Computed values

TiSiC₂ in P6₃mc, no. 186, (0001)-plane biaxial strain: -1.5% / PET-OMAD-S (machine-learned potential) / atomic volume 11.4 A^3/atom
Nd₂ZnTiO₆ in P4/mmm, no. 123 / MACE-MPA-0 (machine-learned potential) (remark: without LO-TO splitting) / top zone-centre optical mode 682 cm-1
YTaO₄ in P4̄m2, no. 115 / PBEsol (remark: doubtful) / electron effective mass 0.66 m0
HfTi3O8 in Immm, +2.25% biaxial strain in the (001) plane, other dimensions held / PBEsol (remark: without LO-TO splitting) / top zone-centre optical mode 761 cm-1